Computed values

Compound & Space group & Case & Functional & Remark & Formation energy [eV] \\
\hline
langasite-type Ba3Fe3Si2TaO14 & - & neutral V_O (site 1 of 3), 46-atom cell, from the pure elements & DFT-r2SCAN & not the ground state & 5.77 \\
In3Al2N3As2 & Cm & neutral V_In (site 2 of 3), 30-atom cell, from the pure elements & GAM & doubtful: it includes the strain energy of another functional's geometry & 2.62 \\
K2ThAu2Te4 & C2/m & neutral Au_Th, 36-atom cell, from the pure elements & DFT-HSE06 & doubtful: it includes the strain energy of another functional's geometry & 6.47 \\
SnGe2SSe2 & P3m1 & neutral Sn_S (next to 3 Ge and 3 Sn), 36-atom cell, from the pure elements & MACE-MPA-0 (machine-learned potential) & - & 1.45 \\
Zr6C3O2 & C2/m & neutral Zr vacancy (site 2 of 2), 33-atom cell, from the pure elements & DFT-PBEsol & - & 4.40 \\
Ga4P2AsSb & Pm & neutral V_Ga (next to 2 As, 1 P and 1 Sb), 32-atom cell, from the pure elements & r2SCAN+SOC & doubtful & 2.49 \\
HfTa5C6 & C2/m & neutral V_C (site 1 of 2), 36-atom cell, from the pure elements & DFT-HSE06 & doubtful: it includes the strain energy of another functional's geometry & 0.72 \\
La6ZrO12 & R-3 & neutral La interstitial, 38-atom cell, from the pure elements & DFT (LDA) & doubtful: it includes the strain energy of another functional's geometry & -7.83 \\
YSb4Te7 & P-3m1 & neutral H_i, 36-atom cell, from the pure elements & r2SCAN+D3(BJ) & - & -0.01 \\
TiMoS3Se & R3m & neutral V_Mo, 24-atom cell, from the pure elements & DFT (LDA) & doubtful: it includes the strain energy of another functional's geometry & 5.66 \\
In2AlAs3 & P63mc & neutral As_In (site 2 of 2), 36-atom cell, from the pure elements & DFT-r2SCAN & - & 1.93 \\
BaGa & P63/mmc & neutral Ga_Ba, 24-atom cell, Ba-rich & PET-OMAD-S (machine-learned potential) & - & 0.55 \\
Rb2PdF5 & P4/mmm & neutral F_i, 32-atom cell, from the pure elements & rev-vdW-DF2 & doubtful: it includes the strain energy of another functional's geometry & -1.25 \\
Y2Cu2P3 & P-1 & neutral P_Cu (site 2 of 2), 28-atom cell, from the pure elements & PET-OMat-S (machine-learned potential) & - & 2.15 \\
Au4ZnGe & Fddd & neutral Ge-on-Zn antisite, 36-atom cell, from the pure elements & DFT-HSE06 & doubtful: it includes the strain energy of another functional's geometry & 0.65 \\
RbBrCl2 & P63/mmc & neutral Kr interstitial, 32-atom cell, from the pure elements & DFT-PBEsol & - & 0.15 \\
YbCoIn5 & P4/mmm & neutral In_Yb, 28-atom cell, from the pure elements & PET-OMat-S (machine-learned potential) & - & 2.55 \\
W2TiMoTe8 & P-6m2 & neutral V_Te (site 4 of 4), 36-atom cell, from the pure elements & MACE-MPA-0 (machine-learned potential) & doubtful: it includes the strain energy of another functional's geometry & 0.75 \\
Mg2WRh3 & P4/mmm & neutral Mg vacancy, 24-atom cell, from the pure elements & DFT-PBEsol & - & 2.80 \\
HfAgZn & P-62m & neutral V_Ag (next to 2 Ag, 6 Hf and 3 Zn), 27-atom cell, from the pure elements & DFT-PBEsol & - & 1.58 \\
Ga6AlAs4Sb3 & Cm & neutral V_As (site 3 of 4), 42-atom cell, from the pure elements & DFT (LDA) & doubtful: it includes the strain energy of another functional's geometry & 3.32 \\
SrCoSi & P4/nmm & neutral N_i, 24-atom cell, from the pure elements & DFT-HSE06 & doubtful: it includes the strain energy of another functional's geometry & -1.24 \\
W2TiVO8 & P2/m & neutral O vacancy (next to 2 V and 1 W), 24-atom cell, from the pure elements & DFT-r2SCAN & not the ground state & 5.98 \\
In5Ga2As7 & I-4m2 & neutral Ga_In (site 1 of 3), 28-atom cell, from the pure elements & r2SCAN+D4 & doubtful: it includes the strain energy of another functional's geometry & -0.02 \\
Li2InAlSe4 & I-42m & neutral V_In, 40-atom cell, from the pure elements & r2SCAN+D3(BJ) & doubtful: it includes the strain energy of another functional's geometry & 5.02 \\
TaAl & P63/mmc & neutral Ta-on-Al antisite, 36-atom cell, Ta-rich & PET-OMAD-S (machine-learned potential) & - & 0.49 \\
SrLaSi3 & Cmcm & neutral Si vacancy (site 2 of 3), 30-atom cell, from the pure elements & PET-OMAD-S (machine-learned potential) & - & 0.08 \\
ScRhZn4 & F-43m & neutral Zn_Rh, 24-atom cell, from the pure elements & optB86b-vdW & doubtful: it includes the strain energy of another functional's geometry & 2.80 \\
CdZn5SeTe5 & P3m1 & neutral Cu_i, 36-atom cell, from the pure elements & DFT-PBEsol & - & 2.15 \\
ordered In0.875Ga0.125P & Fmm2 & neutral P_In (site 1 of 3), 32-atom cell, from the pure elements & r2SCAN+D3(BJ)-ATM & - & 2.76 \\
Pd3Au7 & C2/m & neutral Au_Pd (next to 10 Au and 2 Pd), 30-atom cell, Au-rich & PET-MAD-S 1.6 (machine-learned potential) & - & -0.13 \\
Y2ScN3 & Cmc21 & neutral H interstitial, 36-atom cell, from the pure elements & r2SCAN+D3(BJ) & - & 1.02 \\